{"compound": "Ti4VSi3", "space_group": "I4/mcm", "method": "r²SCAN", "ρ [g/cm³]": 4.63, "ΔE vs. competing phases [meV/atom]": 18, "energy of cohesion [eV per atom]": 5.46, "density of states at the Fermi energy [per eV per atom]": 0.66}
{"compound": "Cs2SrTa2O7", "space_group": "Cmmm", "method": "r2SCAN+rVV10", "ρ [g/cm³]": 6.85, "energy of cohesion [eV per atom]": 6.35}
{"compound": "K5Tl3Gd2O10", "space_group": "R-3m", "method": "r²SCAN", "ρ [g/cm³]": 6.62, "ΔE vs. competing phases [meV/atom]": 2, "energy of cohesion [eV per atom]": 4.22}
{"compound": "FeSnF5", "space_group": "I4", "method": "r2SCAN+U", "ρ [g/cm³]": 4.10, "ΔE vs. competing phases [meV/atom]": 140}
{"compound": "LiBaVO4", "space_group": "P6_3", "method": "r²SCAN", "ρ [g/cm³]": 4.00, "ΔE vs. competing phases [meV/atom]": 36, "energy of cohesion [eV per atom]": 5.69}
{"compound": "PbLuO2Cl", "space_group": "P2_1/m", "method": "r²SCAN", "ρ [g/cm³]": 7.75, "ΔE vs. competing phases [meV/atom]": 67, "energy of cohesion [eV per atom]": 5.38}
{"compound": "PbGeS3", "space_group": "P2_1/c", "method": "GGA-PBE", "ρ [g/cm³]": 4.20, "ΔE vs. competing phases [meV/atom]": 8, "energy of cohesion [eV per atom]": 3.61, "lab value": "density = 5.05 g/cm³ (monoclinic)"}
{"compound": "FeAl(PO4)2", "space_group": "C2", "method": "r²SCAN", "ρ [g/cm³]": 2.50, "ΔE vs. competing phases [meV/atom]": 16, "energy of cohesion [eV per atom]": 5.62}